When a scandium-on-tantalum substitution in orthorhombic tantalum(V) nitride (on the 4c site with 6 N neighbours at a mean 2.08 Å) is calculated with HSE06 (remark: less sure for a partly filled d or f shell), the triple donor level (+3/+2) above Ev is 0.77 eV, the triple donor level (+3/+2) below Ec is 1.50 eV, the transition level (+2/-2) above Ev is 0.95 eV and the transition level (+2/-2) below Ec is 1.32 eV.
We ran r2SCAN on HSE06 geometries on a calcium–silicon defect pair (Ca_{Zr}–Si_{Zr}) in monoclinic zirconium dioxide (P21/c) (charge -1, spin 1/2, about C1 symmetry, nucleus: Zr with 7 O at 2.07 to 2.28 Å, 2.18 Å from the atom with the most spin) (remark: this charge is never the stable one) and found that its ⁹¹Zr nuclear quadrupole coupling constant (NQCC) is 13.1 MHz and its integrated spin magnetization in the atom's Voronoi volume is -0.001 electrons.
When amorphous Zr2Al2O7 with one added Ge atom (charge 0, mean over cells' lowest sites) is calculated with HSE06 on r2SCAN geometries (remark: not checked against measurements; a learned potential made the glass), the solution energy referenced to the isolated Ge atom is -0.45 eV.
When Co on In's site in InAlP2 (P-4m2) (in the growth that favours it most, with chemical potentials relative to the elements of -0.38 eV for Co and -0.1 eV for In) is calculated with r2SCAN with HSE06 band edges (remark: not checked against measurements), the defect formation energy at the valence band maximum (q = +1) is 1.80 eV, the defect formation energy at the valence band maximum (q = 0) is 1.94 eV, the defect formation energy at the valence band maximum (q = -1) is 2.54 eV, the defect formation energy at the valence band maximum (q = -2) is 4.74 eV and the midgap formation energy is 1.41 eV.